Calculated properties

Crystal, Space group, Case, Theory, Remark, Typical distance from Co to the nearest Co [Å], Typical distance from Co to the nearest Si [Å], Typical distance from Si to the nearest Si [Å]
cobalt disilicide, Fm-3m, "randomly distributed Si vacancies, 18% of Si sites or 12.1 defects per 100 total sites, initial magnetic moments parallel", DFT (PBEsol), "the lattice partly rebuilt itself on relaxing; a cell changed shape, which a film might not allow; not fully relaxed", 2.76, 2.23, 2.48